Simulation summary

Crystal  Case  Method  Remark  Reaction energy (each species adsorbed separately) [eV]
Al(N,N'-diisopropylacetamidinate)(C$_2$H$_5$)$_2$* → Al(C$_2$H$_5$)$_2$* + N,N'-diisopropylacetamidinate* on Al-terminated NiAl(100)  iPr-amd: N,N'-diisopropylacetamidinate  optB88-vdW//rev-vdW-DF2  this method puts whole depositions too far uphill; a bond is so stretched that an adsorbate may be little more than its pieces  -0.58